First-principles data

[PBEsol on r²SCAN+rVV10 geometries] substrate-free ultrathin film of anatase-type TiO₂ (parent space group I41/amd, (110) orientation, 6 cation layers), clean slab (remark: not checked against measurements; these methods wrongly put other TiO2 phases below rutile): energy relative to the bulk rutile (P42/mnm) phase = 540.9 meV per cation, energy of the crystal that it was cut from relative to the bulk rutile (P42/mnm) phase = -63.4 meV per cation